Ag2HfCl6 (space group R-3) | evGW@r2SCAN | computed band gap 6.06 eV
lithium hexahydridoplatinate(IV) (space group No. 225), -2% [110] uniaxial strain | DD-RSH-CAM | computed lowest direct band-gap energy E_dir 6.236 eV
MgTaRuCu (space group P4222) | DFT-PBEsol | E_form -0.08 eV atom⁻¹
C2H8ClN (space group No. 12) | HSE06+D3 | cell volume per atom 9.4 Å³ per atom